Formula; Space group; Method; Calculated bandgap energy [eV]
Mg4GaPb; R-3m; BEEF-vdW; 0.00